compound & space group & system & method & result \\
\hline
ZrSi2 & Cmcm & C migration by the interstitial mechanism, at the highest saddle for diffusion along [001], C next to 2 Si and 1 Zr, host Si displaced off the lattice sites & r²SCAN & energy ħω of the lower of the two C modes transverse to the diffusion path (frozen lattice) 53 meV; vibrational quantum of C for the higher of two modes orthogonal to the reaction coordinate (rigid host) 108 meV \\
TiSi₂ & #63 & point defect Cᵢ, another low-energy site, C coordinated by 3 Si and 2 Ti, 1.77 Å from the closest ideal Ti lattice site & r²SCAN & lowest of the three local vibrational mode energies of C (host atoms fixed) 81 meV; C LVM energy (middle of 3 modes, fixed host) 83 meV; energy of the highest of the three local vibrational modes of C in a frozen host lattice 94 meV \\